We ran ωB97M-V with measured sublimation enthalpies and rev-vdW-DF2's formation energy of the solid on the reaction Ni(tmeda)Cl2(g) + 2/3 Si3H8(g) → NiSi(s) + tmeda(g) + SiCl2(g) + 8/3 H2(g) (tmeda: tetramethylethylenediamine) (remark: this method missed its lab check) and found that its enthalpy change of the reaction at 298 K is -0.37 eV. We ran ωB97M(2) with measured sublimation enthalpies and rev-vdW-DF2's formation energy of the solid on the reaction of MoCl4(g) with 3 SiH3N(CH3)2(g) to give MoSi2(s), SiCl4(g), 3 CH3NCH2(g) and 6 H2(g) (remark: the same calculation in ωB97M-V missed its lab check) and found that its enthalpy change of the reaction at 298 K is -1.04 eV. When the reaction Rh(MeCp)(chd)(g) + 24 H2O(g) → Rh(s) + 12 CO2(g) + 63/2 H2(g) (chd: 1,3-cyclohexadiene) is calculated with CCSD(T) with measured sublimation enthalpies, the enthalpy change of the reaction at 298 K is 9.85 eV. We ran ωB97M(2) with measured sublimation enthalpies and rev-vdW-DF2's formation energy of the solid on the reaction Rh(CH2CHCH2)(CO)2(g) + AlI3(g) + 1/2 H2(g) → RhAl(s) + CH3CHCH2(g) + 2 CO(g) + 3/2 I2(g) (remark: the same calculation in ωB97M-V missed its lab check) and found that its enthalpy change of the reaction at 298 K is 1.21 eV. When the reaction Ru(MeCp)2(g) + 12 H2(g) → Ru(s) + 5/2 C2H4(g) + 7 CH4(g) is calculated with CCSD(T) with measured sublimation enthalpies, the enthalpy change of the reaction at 298 K is -5.72 eV. We ran ωB97M-V with measured sublimation enthalpies on the reaction Ir(MeCp)(chd)(g) + 3/4 HCHO(g) → Ir(s) + cyclo[C(CH2)CHCHCHCH](g) + C6H6(g) + 3/4 CH4(g) + 3/4 H2O(g) (chd: 1,3-cyclohexadiene) (remark: this method missed its lab check) and found that its enthalpy change of the reaction at 298 K is -0.76 eV. When the reaction 3 MoBr4(g) + SiCl4(g) + 8 H2(g) → Mo3Si(s) + 12 HBr(g) + 4 HCl(g) is calculated with ωB97M(2) with measured sublimation enthalpies and rev-vdW-DF2's formation energy of the solid (remark: the same calculation in ωB97M-V missed its lab check), the enthalpy change of the reaction at 298 K is 2.14 eV. When the reaction TiCpCl3(g) + 4 Al(CH3)3(g) + 13/2 H2(g) → Al3Ti(s) + AlCl3(g) + CpH(g) + 12 CH4(g) is calculated with ωB97M-V with measured sublimation enthalpies and rev-vdW-DF2's formation energy of the solid (remark: this method missed its lab check), the enthalpy change of the reaction at 298 K is -7.41 eV. When the reaction TiBr4(g) + 7/3 Al(CH3)2Cl(g) + 7/2 H2(g) → TiAl(s) + 4/3 AlBr3(g) + 14/3 CH4(g) + 7/3 HCl(g) is calculated with ωB97M(2) with measured sublimation enthalpies and rev-vdW-DF2's formation energy of the solid (remark: the same calculation in ωB97M-V missed its lab check), the enthalpy change of the reaction at 298 K is -0.49 eV. We ran ωB97M(2) with measured sublimation enthalpies and rev-vdW-DF2's formation energy of the solid on the reaction Pt(CH3)3Cp(g) + 1/3 Si3H8(g) → PtSi(s) + CpH(g) + 3/2 C2H4(g) + 7/3 H2(g) (remark: the same calculation in ωB97M-V missed its lab check) and found that its enthalpy change of the reaction at 298 K is -1.53 eV. We ran ωB97M(2) with measured sublimation enthalpies on the reaction TaF5(g) + 5/2 [AlH(CH3)2]2(g) → Ta(s) + 1/2 Al(CH3)3(g) + 4 Al(CH3)2F(g) + 1/2 Al(CH3)F2(g) + 5/2 H2(g) (remark: the same calculation in ωB97M-V missed its lab check) and found that its enthalpy change of the reaction at 298 K is -0.37 eV. We ran ωB97M(2) with measured sublimation enthalpies and rev-vdW-DF2's formation energy of the solid on the reaction TaF5(g) + 13/4 SiH4(g) → TaSi2(s) + 5/4 SiF4(g) + 13/2 H2(g) (remark: the same calculation in ωB97M-V missed its lab check) and found that its enthalpy change of the reaction at 298 K is -3.20 eV.